Calculated properties

r2SCAN run on monoclinic Na₃BaLaO₄ (P2₁/m, #11) finished: calculated energy gap = 3.3 eV
r2SCAN run on Ni2ZrAl (P63/mmc) finished: calculated energy gap = 0.0 eV [measured: Ni2ZrAl (Heusler, Fm-3m): band gap = 0 eV (a metal, no gap)]
r2SCAN run on rhombohedral Al₂₃O₂₇N₅ (R3m, #160) finished: calculated energy gap = 4.9 eV [measured: Al23O27N5 (spinel, Fd-3m): band gap = 6.2 eV]
HSE06 run on tetragonal NaAlH₄ (I4₁/a, #88) finished: calculated energy gap = 5.8 eV
r²SCAN+rVV10 run on rhombohedral Na₃ScBr₆ (R3̄, #148) finished: calculated energy gap = 3.7 eV
r2SCAN run on orthorhombic KBi₂CuS₄ (Cmc2₁, #36) finished: calculated energy gap = 0.9 eV
HSE06 run on tetragonal BaAg₂SiSe₄ (I4̄2m, #121) finished: calculated energy gap = 1.2 eV [measured: band gap = 1.83 eV (tetragonal)]
optB86b-vdW run on rhombohedral ThCl (R3̄m, #166) finished: calculated energy gap = 0.0 eV
HSE06 run on rhombohedral Tl₂O (R3̄m, #166) finished: calculated energy gap = 0.9 eV
HSE06 run on hexagonal NaAs₄O₆I (P6/mmm, #191) finished: calculated energy gap = 3.6 eV
evGW0 run on rhombohedral NaLiSc₂O₄ (R3̄m, #166) finished: calculated energy gap = 7.3 eV
HSE06 run on CaHg2F6 (I4/mmm) finished: calculated energy gap = 3.8 eV
r²SCAN+rVV10 run on orthorhombic Ba₂Sr(O₂)₃ (Immm, #71) finished: calculated energy gap = 2.8 eV
DD-r²SCANH with spin-orbit coupling run on rhombohedral Cs₂(IO₃)I (R3m, #160) finished: calculated energy gap = 5.9 eV
HSE06 run on Cs2Cu(SH)S (C2/m) finished: calculated energy gap = 2.6 eV
HSE06 run on rhombohedral K₃VO₄·3H₂O (R3, #146) finished: calculated energy gap = 5.5 eV